crystal; symmetry; system; theory; result
Co3Si (cobalt silicide); P63/mmc; (10-10) face; r²SCAN; electron work function 4.7 eV
LaAu3C3 (lanthanum gold carbide); P-3m1; -; r²SCAN; cell volume per atom 17 Å³/atom